First-principles data

Calculations on gaseous C2H2 with PBE0-D3(BJ) yield a total dipole moment of 0.00 D, a HOMO energy (E_HOMO) of -8.45 eV, a calculated HOMO/LUMO gap, ΔE(H-L) of 8.52 eV, a zero-point vibrational energy of 71.4 kJ mol⁻¹ and a standard molar entropy at 298 K of 200 J/(mol K).
With ωB97M-V without VV10//ωB97X-D3(BJ), we obtain for gaseous Ir(PF3)2 (name: bis(trifluorophosphine)iridium) a permanent dipole moment of 2.69 D.